h-BN [P63/mmc], N on B's site next to O on N's site, at the measured lattice, charge 0, spin 1/2, about Cs symmetry, nucleus: B with 3 N at 1.43 to 1.44 Å, 2.43 Å from the atom with the most spin, mean of 2 alike by DFT-HSE06 -> quadrupole coupling eQVzz/h of ¹¹B 3.63 MHz, field-gradient asymmetry η 0.09, net spin on the atom (in its Voronoi cell) 0.020 electrons, net s spin on the atom (in its PAW sphere) 0.003 electrons, net p spin on the atom (in its PAW sphere) 0.011 electrons